Compound & Space group & System & Method & Result & lab value \\
\hline
MgCu5O6 & P3m1 & - & r²SCAN & net magnetic moment 0.41 μB/atom & - \\
Co & Fm-3m & +1.5% uniaxial strain along [111] & PBE & net magnetic moment 1.67 μB/atom & unstrained Co (fcc, Fm-3m): saturation moment per atom = 1.7 μB (approximate value) \\
AlCo8Zr3 & R3m & -3.6% strain applied along the [0001] axis & PBE & density of states within about 0.4 eV of the Fermi level 1.266 states/eV per atom; spin polarisation near the Fermi level -32.18 %; largest spin moment on one atom 0.965 μB; energy relative to the unstrained cell 9.352 meV/atom; uniaxial stress, positive in tension -6.713 GPa & - \\
BiMg2Br & R3m & - & LDA & lowest optical phonon at the zone centre (negative if imaginary) 35.95 cm⁻¹ & - \\